{"compound": "NaCrGe2O6", "space_group": "C2/c", "system": "at 300 K", "method": "r2SCAN+U", "median free path (heat carriers) [nm]": 23, "median speed (heat carriers) [km/s]": 3.4, "median lifetime (heat carriers) [ps]": 6.5}
{"compound": "MoO5S", "space_group": "P-1", "method": "r2SCAN+U", "mean phonon frequency (Mo) [cm-1]": 238, "mean phonon frequency (S) [cm-1]": 694, "mean phonon frequency (O) [cm-1]": 504}